First-principles data

| formula | space group | system | functional | remark | result |
|---|---|---|---|---|---|
| amorphous InGaZnO₄ generated with a cooling rate of 270 K/ps | - | O atom (neighbours Zn at 1.84 Å (which has 3 O), Ga at 1.89 Å (5 O), Zn at 1.92 Å (4 O)), no defects, quench #2, broadening = 1 eV, energy calibrated to expt. ZnO peak | LAK with a full core hole on r2SCAN geometries | not checked against measurements; a learned potential made the glass | σ_peak (O K-edge absorption, 1st of 4 peaks) 0.96 Mb; O K-edge absorption cross section at the 2nd of 4 peaks 0.51 Mb; O K-edge absorption cross section at the 3rd of 4 peaks 0.60 Mb; maximum cross-section of the 4th of 4 peaks in the O K-edge absorption spectrum 0.59 Mb |
| methylated a-SiO₂ representing SiOCH, with surface densities of 2.8 nm⁻² for Si-CH₃ and 1.4 nm⁻² for OH | - | bis(ethylcyclopentadienyl)ruthenium adsorbed on a full inhibitor layer of butanoic acid (bound by nPrCOOH + OH* → C4H7O2* + H2O; 0.7 per nm²), 1.45 nm² surface unit cell | ωB97M-V//r2SCAN+rVV10 | not checked against measurements; one patch of a glass that a learned potential made; the slab may have a lower form | non-dissociative adsorption energy (negative if bound) -0.78 eV |
| scission of surface-bound Ru(CH₃)(CO)₂ into surface-bound Ru(CO)₂ and CH₃ on Ru(0001) | - | - | harmonic transition-state theory on r2SCAN+rVV10//rev-vdW-DF2 | the same calculation in rev-vdW-DF2 missed its lab check on barriers; no saddle, as the path falls straight to the products | log10(k_f/s⁻¹) at 200 °C 6.5; log10(k_f/s⁻¹) at 300 °C 7.7; log10(k_f/s⁻¹) at 400 °C 8.5; log₁₀(k_−1/s⁻¹), reverse step, per site with θ = 1 for each reacting adsorbate, T = 300 °C 4.1 |
| unsupported (010) nanosheet comprising 4 cationic layers of orthorhombic Pbcn-HfO₂ | - | indexing cell: 4.9 × 5.7 × 5.2 Å, adsorbates: none | one-shot HSE06 on r2SCAN+rVV10 orbitals and geometries | this method missed its lab check; the k-mesh can miss a band edge | IE from the bulk valence band edge (two-face mean) 8.63 eV |
| diamond cubic Si | Fd3̄m | interstitial Ir, lowest-energy configuration for each charge state | DD-r2SCAN | - | acceptor level (1−/0) above E_v 0.60 eV; pressure derivative of the (0/-1) level position above the valence-band maximum -23 meV/GPa; ∂(E_CBM − ε(0/-1))/∂P 6 meV/GPa |